* ordered Sn₀.₅Ge₀.₅Te in P4/mmm: r2SCAN meta-GGA ρ 6.28 g/cc, energy above the convex hull of competing phases 68 meV/atom, E_coh 3.02 eV/atom, electronic DOS g(EF) 0.02 per eV per atom
* SnPb₃Se₃I₂ in R3m: r²SCAN+rVV10 ρ 6.96 g/cc, energy above the convex hull of competing phases 25 meV/atom, E_coh 3.27 eV/atom